HCHO(a) → CH₂(a) + O(a) on the Mo(110) facet by RPBE//rev-vdW-DF2 -> activation energy (E_a) relative to the adsorbed reactant state 0.42 eV, E_TS − E(gas-phase reactant) -1.14 eV
reaction Ru(CH3)Cp(CO)2* → Ru(CH3)(CO)2* + (Cp)* on Ru(0001) by r2SCAN+rVV10//rev-vdW-DF2 (remark: the same calculation in rev-vdW-DF2 missed its lab check; it probably has a faster way to split; DFT didn't follow the whole path) -> activation energy (E_a) relative to the adsorbed reactant state 0.82 eV, E_TS − E(gas-phase reactant) -2.52 eV